Calculated properties

DFT-LDA run on tetragonal AgBGeO4 [I-4], Zn substitutional on B, 1/4 substitution (remark: doubtful) finished: total spin magnetic moment of the cell = 0.088 μ_B, largest local magnetic moment (spin contribution) = 0.011 μ_B
PBEsol+D3(BJ) run on orthorhombic CdCu2SiSe4 [Pmn21], Bi substitutional on Cd, 1/4 substitution finished: total spin magnetic moment of the cell = 0.958 μ_B, largest local magnetic moment (spin contribution) = 0.381 μ_B
GGA-PBEsol run on orthorhombic ZnCaO2 [Pnma], Ag substitutional on Ca, 1/8 substitution finished: total spin magnetic moment of the cell = 1 μ_B, largest local magnetic moment (spin contribution) = 0.329 μ_B
DFT-LDA run on triclinic Al2GaN2P [P1], neutral Al vacancy (site 2 of 4), cell size N_atoms = 24 (remark: doubtful) finished: total spin magnetic moment of the cell = 0.202 μ_B, largest local magnetic moment (spin contribution) = 0.070 μ_B
r²SCAN run on cubic copper(I) tetracyanoborate [P-43m], Hg substitutional on B, 1/4 substitution finished: total spin magnetic moment of the cell = 1 μ_B, largest local magnetic moment (spin contribution) = 0.212 μ_B
r²SCAN run on scheelite-type calcium molybdate [I41/a], Al substitutional on Mo, doped with 25% aluminum finished: total spin magnetic moment of the cell = 3 μ_B, largest local magnetic moment (spin contribution) = 0.607 μ_B
r²SCAN run on CoSb2O3Br2, F substitutional on O (site 2 of 2) in a sheet, 1/12 substitution (remark: not the ground state) finished: total spin magnetic moment of the cell = 11 μ_B, largest local magnetic moment (spin contribution) = 2.519 μ_B
HLE17 run on orthorhombic tantalum pentoxide [Pmmn], Ge substitutional on O (site 1 of 3), doped with 10% germanium (remark: doubtful: the moment doesn't fit the electron count, so bands are partly filled on this k-mesh) finished: total spin magnetic moment of the cell = 0.857 μ_B, largest local magnetic moment (spin contribution) = 0.263 μ_B
DFT-LDA run on tetragonal AuKTe2 [P4/mbm], As substitutional on Te, 1/16 substitution finished: total spin magnetic moment of the cell = 1 μ_B, largest local magnetic moment (spin contribution) = 0.544 μ_B
WC run on Ba2AlTaO6 [Fm-3m], Ir substituting for Ta, 1 in 4 finished: total spin magnetic moment of the cell = 2 μ_B, largest local magnetic moment (spin contribution) = 1.002 μ_B
r2SCAN+rVV10 run on monoclinic CrLa2O6 [C2/c], Cl substitutional on O (site 3 of 3), 1/24 substitution finished: total spin magnetic moment of the cell = 1 μ_B, largest local magnetic moment (spin contribution) = 0.808 μ_B
rVV10+SOC run on 4Hb-tantalum disulfide, Gd substitutional on Ta (site 2 of 2), doped with 6.25% gadolinium (remark: doubtful) finished: total spin magnetic moment of the cell = 7.15 μ_B
GGA-PBEsol run on FeSi-type ruthenium monosilicide [P213], Ti substitutional on Ru, 1/16 substitution (remark: doubtful) finished: total spin magnetic moment of the cell = 0.095 μ_B, largest local magnetic moment (spin contribution) = 0.019 μ_B
vdW-DF2 run on rhombohedral Al4CdP4Se [R3m], Sb substitutional on Se, 1/4 substitution (remark: doubtful: the moment doesn't fit the electron count, so bands are partly filled on this k-mesh) finished: total spin magnetic moment of the cell = 0.557 μ_B, largest local magnetic moment (spin contribution) = 0.128 μ_B
GGA-PBEsol run on stannite CZTS, Mo substitutional on Zn, 1/5 substitution (remark: doubtful: the moment doesn't fit the electron count, so bands are partly filled on this k-mesh) finished: total spin magnetic moment of the cell = 1.05 μ_B, largest local magnetic moment (spin contribution) = 0.594 μ_B
HSE run on CoPtNi2 [I-4m2], neutral N interstitial, 32-atom cell (remark: doubtful: the cells may be in different spin or electronic states, so their differences needn't come from the stated change) finished: total spin magnetic moment of the cell = 31.41 μ_B, largest local magnetic moment (spin contribution) = 2.353 μ_B
optB88-vdW run on wolframite-type gallium tantalate, Re substitutional on Ta, 1/4 substitution finished: total spin magnetic moment of the cell = 2.001 μ_B, largest local magnetic moment (spin contribution) = 1.458 μ_B
DFT-LDA run on BeSe [P-3m1], As substituting for Se, 1 in 18 (remark: doubtful) finished: total spin magnetic moment of the cell = 0.000 μ_B, largest local magnetic moment (spin contribution) = 0.000 μ_B
optB86b-vdW run on tetragonal ZnCd2Mg3Te6 [P-4m2], neutral Cd vacancy, cell size N_atoms = 48 (remark: doubtful) finished: total spin magnetic moment of the cell = 0.129 μ_B, largest local magnetic moment (spin contribution) = 0.034 μ_B
optB86b-vdW run on clinopyroxene magnesium metagermanate [C2/c], B substitutional on Ge, 1/8 substitution finished: total spin magnetic moment of the cell = 1 μ_B, largest local magnetic moment (spin contribution) = 0.579 μ_B
PBEsol+SOC run on tetragonal barium tungstate, Hf substitutional on W, 1/4 substitution finished: total spin magnetic moment of the cell = 1.997 μ_B, largest local magnetic moment (spin contribution) = 0.488 μ_B, magnitude of the largest atomic orbital magnetic moment = 0.010 μ_B
mTASK run on LiCl2 [P-1], neutral Cl vacancy (1-fold site), 24-atom cell finished: total spin magnetic moment of the cell = 1.003 μ_B, largest local magnetic moment (spin contribution) = 0.528 μ_B
GGA-PBEsol run on Fr2AgInCl6 [Fm-3m], neutral In vacancy, 40-atom cell (remark: doubtful: the moment doesn't fit the electron count, so bands are partly filled on this k-mesh) finished: total spin magnetic moment of the cell = 1.75 μ_B, largest local magnetic moment (spin contribution) = 0.193 μ_B
GGA-PBEsol run on monoclinic Cr3K2O10 [P21/c], neutral O vacancy (site 4 of 10), cell size N_atoms = 60 finished: total spin magnetic moment of the cell = 2 μ_B, largest local magnetic moment (spin contribution) = 0.700 μ_B